DFT results

We ran r²SCAN on BCo2NiSc (P4/mmm, No. 123) and found that its Curie Weiss temperature is -222 K.
When SiTi2 (Pnma, No. 62) is calculated with r²SCAN, the Curie Weiss temperature is 49 K.
When Ga2Hf2Mn (C2/m, No. 12) is calculated with r²SCAN (remark: With all its spins parallel, the crystal lies 73 meV per spin above this order in r2SCAN, which is far more than in the model. So its spins don't follow the model, and none of these values can be relied on), the Curie Weiss temperature is 475 K.
When Mn4NbRu (F-43m, No. 216) is calculated with r²SCAN (remark: With all its spins parallel, the crystal lies 215 meV per spin above this order in r2SCAN, which is far less than in the model. So its spins don't follow the model, and none of these values can be relied on), the Curie Weiss temperature is -2200 K.